DFT results

crystal  space group  theory  result
tetragonal BaPCl  I4mm  GGA-PBEsol  volume 30.3 Å³/atom
orthorhombic Mo2P3F3  Cmmm  r²SCAN  longest distance from Mo to its first shell of neighbours 2.342 Å